{"formula": "vertical stack of monolayer HfS2 (top) and polar monolayer CuInP2S6 (bottom)", "case": "√3×√3 on 1×1 cells, rotated by 30°, the polar layer strained to fit", "xc": "r²SCAN+rVV10", "remark": "not checked against measurements", "CuInP2S6 layer strain (biaxial) [%]": 3.21, "magnitude of the electrostatic potential step across a lone CuInP2S6 layer on this lattice [V]": 0.502, "HfS2 layer strain (biaxial) [%]": 0.00}
{"formula": "monolayer PtS2 on a polar monolayer of CuInP2S6", "case": "√3×√3 on 1×1 cells, rotated by 30°, the polar layer strained to fit", "xc": "r²SCAN+rVV10", "remark": "not checked against measurements", "CuInP2S6 layer strain (biaxial) [%]": 0.38, "magnitude of the electrostatic potential step across a lone CuInP2S6 layer on this lattice [V]": 0.486, "PtS2 layer strain (biaxial) [%]": 0.00}